At the ab initio molecular dynamics (r2SCAN, at a learned potential's melting point) level, Y2Ru (space group Pnma) (temperature: melting, phases: both) shows a volume per atom of the crystalline phase at the predicted melting temperature (DFT-MD) of 25.04 Å3/atom.
According to ab initio molecular dynamics (r2SCAN, at a learned potential's melting point), CaRhGa6 (space group P4/mmm) has a volume per atom of the crystalline phase at the predicted melting temperature (DFT-MD) of 19.45 Å3/atom.